Within r2SCAN, the (010) surface of CoNiSi2 in Pmc21 (11.5 Å film) (remark: doubtful: it includes the strain energy of another functional's geometry) is found to have a surface energy of 3.2 J/m².